Simulation summary

crystal  space group  case  method  remark  hole mass (harmonic mean over directions) [m_e]
Sn3GeSi2N8  Pm, No. 6  (100)-plane biaxial strain: +1.5%, cell clamped out of plane  DFT (LDA)  doubtful  1.774